First-principles data

1. As1 Ga4 N2 P1 (Cm): r²SCAN volume 16.1 A^3/atom
2. Sc4P3Se (Pm-3m): PBEsol volume 18.4 A^3/atom